Calculated properties

tetragonal Ba8 La1 [No. 139] | GGA-PBEsol | frequency of the lowest Γ-point optical mode (negative values denote imaginary frequencies) 42.32 cm⁻¹
orthorhombic La7 Ni16 [No. 42], substitutional platinum impurity at the nickel site (6-fold site), 1 in 32 | r²SCAN | unit-cell parameter a 10.27 Å | cell parameter along the b axis 10.33 Å | cell length c 14.43 Å | mean dopant–neighbour distance over the 6 closest atoms 2.582 Å | change in cell volume per atom 0.850 %
Li3TaO4 [C2/m], (010) surface, 4.6 Å film | r²SCAN+D3(BJ)-ATM | CBM depth below vacuum 4.7 eV
trigonal As2 Ba1 O8 Ti1 [No. 147], neutral vacancy on the arsenic sublattice, 36-atom cell, from the pure elements | PET-OMat-S (machine-learned potential) | defect formation energy 6.8 eV
tetragonal AgInS2, substitutional niobium impurity at the indium site, 1 in 10 | r²SCAN | unit-cell parameter a 5.878 Å | cell length c 11.36 Å | mean dopant–neighbour distance over the 4 closest atoms 2.406 Å | change in cell volume per atom -0.350 %
sylvanite (AuAgTe4), substitutional selenium impurity at the tellurium site (4-fold site), 6.25% Se | r²SCAN | calculated energy gap between occupied and unoccupied states 0.000 eV
tetragonal Au5 Bi1 Cu1 [No. 123], substitutional germanium impurity at the bismuth site, 1 in 4 | r²SCAN+SOC | substitution energy 0.5 eV
hexagonal Nb1 O4 V1 [No. 187], neutral niobium-on-vanadium antisite defect, 24-atom cell, from the pure elements | HSE06+D3(BJ) (remark: doubtful: it includes the strain energy of another functional's geometry) | defect formation energy -1.4 eV